Q: What does r2SCAN+rVV10 give for an Ag3 Cu1 Pt4(110) slab (space group P2/m)?
A: The work function is 5.0 eV.

Task: estimate the r2SCAN result for the (110) surface of Ti3Mo2Tc2 (space group I4/mmm).
Answer: work function 4.5 eV